Simulation summary

## AlGaN₂ (P3m1, no. 156)
HSE06@PBE results
calculated Eg: 3.75 eV

## O1-NiO2 (P-3m1), +1% biaxial strain in the (0001) plane, other dimensions held
GW (G0W0@PBE) results
calculated Eg: 1.46 eV